InGaZnO4 with an amorphous structure, O atom (of a hydroxyl; neighbours Ga at 2.15 Å (which has 3 O), In at 2.30 Å (5 O), In at 2.40 Å (6 O); H at 0.973 Å; 0.97 Å from the defect) at interstitial H (charge -1; as a hydroxyl; nearest metals In at 2.5 Å, Ga at 2.6 Å, Ga at 2.7 Å, In at 2.8 Å and Ga at 2.9 Å) by HSE06 on r²SCAN geometries (remark: such values missed their lab check; a learned potential made the glass; metals trap two of the electrons, and in HSE06 such forms are almost never as stable as charge +1) => quadrupole coupling C_Q of ¹⁷O -5.05 MHz, field-gradient asymmetry η 0.43